Computed values

Formula & Symmetry & System & Theory & Remark & Work function φ [eV] & expt. \\
\hline
wolfram (W) & Im$\bar{3}$m, No. 229 & (211) surface plane, without surface reconstruction & PBEsol & not checked against measurements & 4.42 & work function = 4.76 eV (single crystal, (211) face, effective thermionic value, thermionic emission) \\
cobalt metal (Co) & Fm$\bar{3}$m, No. 225 & (112) surface plane, unreconstructed (111) vicinal & r²SCAN+rVV10 on rescaled PBEsol geometries & not checked against measurements & 4.69 & Co (fcc, Fm-3m): work function = 5 eV \\